DFT results

crystal	space group	theory	calculated band gap [eV]
AlAs$_{4}$GaIn$_{2}$	P3m1	HSE06 hybrid DFT	0.8